We ran r2SCAN+rVV10 on the reaction Hf(CH3COO)3* + F* + CH3COOH(g) → Hf(CH3COO)4* + HF(g) at a top Hf atom (originally bonded to 6 F; already out on the surface, 6.3 Å from its lattice site) on fluorinated monoclinic HfO2(-111), with 18.3 F per nm² (in a rebuilt form of the surface, 1.31 nm² cell) (remark: not checked against measurements; crowded by its periodic images; includes a rearrangement of the surface; the surface has many rebuilt forms, and lower ones may exist; the surface is metastable, as it has a lower form) and found that its reaction energy of the ligand uptake step is -0.24 eV.